{"compound": "C6H6N2O4S", "space_group": "Cc", "system": "at 1.5 GPa", "method": "HSE06+D3", "calculated direct gap Eg,dir [eV]": 3.761}
{"compound": "ordered Ga0.625Al0.375Se0.625S0.375", "space_group": "P3m1", "system": "ε_[1-100] = +1.5%, uniaxial", "method": "PBE0", "calculated direct gap Eg,dir [eV]": 2.878}
{"compound": "Bi2 S4 Sr3 Te2", "space_group": "R-3m", "method": "rVV10", "calculated direct gap Eg,dir [eV]": 0.946}
{"compound": "BiS2", "space_group": "C2/m", "system": "-1.6% uniaxial strain along [001]", "method": "HSE06+D3(BJ)", "calculated direct gap Eg,dir [eV]": 1.902}
{"compound": "MgIn2ZrN4 (magnesium indium zirconium nitride)", "space_group": "Pmm2", "method": "DFT-HSE06", "calculated direct gap Eg,dir [eV]": 1.786}
{"compound": "SiS2", "space_group": "I4/mcm", "system": "on the lattice of SiSe2", "method": "HSE06+D3", "calculated direct gap Eg,dir [eV]": 4.408, "directionally averaged hole effective mass (harmonic mean) [m_e]": 2.207}
{"compound": "Li1 O4 Se1", "space_group": "P-1", "method": "N12-SX", "calculated direct gap Eg,dir [eV]": 5.286}
{"compound": "Ba2SrHf3O9", "space_group": "Cmmm", "method": "SCAN", "calculated direct gap Eg,dir [eV]": 4.387}